Q: What does PBEsol (partly with r²SCAN force constants) + T-matrix and Boltzmann transport give for a substitutional Bi impurity at the C site in zinc-blende carborundum (charge +1, no free-carrier scattering, 1e20 defects/cm³) (remark: the same calculation in r2SCAN missed its lab check on dopants that give free carriers)?
A: The κ_L (300 K, defect mass perturbation only) is 150 W/mK.